Task: estimate the r2SCAN result for the (100) surface of PbBi2ThSi3O12 in P213.
Answer: surface formation energy 0.79 J/m²

Task: estimate the r2SCAN result for CuBe₂BS₄(110) surface in I4̄2m.
Answer: surface formation energy 0.58 J/m²

Task: estimate the r2SCAN+U result for the (1̄11) surface of BaCuO₂(O₂) in P1̄.
Answer: surface formation energy 0.41 J/m²

Q: What does r2SCAN+rVV10 give for C₅H₈ON₂F₄(110) surface in C2/c?
A: The surface formation energy is 0.15 J/m².

Task: estimate the r2SCAN result for the (031) surface of MgNbB4 in Pmmm.
Answer: surface formation energy 2.65 J/m²

Q: What does r2SCAN give for Ti2Ni-type Hf₂Ni(210) surface (spin polarisation off)?
A: The surface formation energy is 2.19 J/m².

Q: What does r2SCAN+rVV10 give for the (0001) surface of Bi2S3 in P63mc?
A: The surface formation energy is 0.14 J/m².

Task: estimate the r2SCAN result for gamma-Be₂(BO₃)F(0001) surface.
Answer: surface formation energy 0.70 J/m²

Q: What does r2SCAN give for Gd₂Fe₃Ni₇(101̄1) surface in R3m?
A: The surface formation energy is 1.80 J/m².

Q: What does r2SCAN give for MgGa₆Al₅Nb₃O₂₄(010) surface in Cm?
A: The surface formation energy is 1.58 J/m².

Task: estimate the r2SCAN+rVV10 result for SbSe₂(010) surface in C2/m.
Answer: surface formation energy 0.35 J/m²

Q: What does r2SCAN+rVV10 give for InAl₂Sb₃(201) surface in P4̄m2 (remark: may be polar)?
A: The surface formation energy is 0.76 J/m².

Task: estimate the r2SCAN result for LiGaNbN₃(100) surface in P2₁.
Answer: surface formation energy 1.36 J/m²

Q: What does r2SCAN give for Ni₂Al₃Si(101) surface in P4̄m2 (spin polarisation off)?
A: The surface formation energy is 1.63 J/m².

Task: estimate the r2SCAN+rVV10 result for ordered Sn₀.₈Ge₀.₂Se(210) surface in Pnma.
Answer: surface formation energy 0.39 J/m²

Task: estimate the r2SCAN+rVV10 result for Ag₂CuSbTe₄(213) surface in I4̄2m.
Answer: surface formation energy 0.39 J/m²